| compound | symmetry | theory | remark | avg. NN distance at the Mn site (4 neighbors) [Å] |
|---|---|---|---|---|
| manganese sulphate | C2/c | GGA-PBEsol | not the ground state | 2.082 |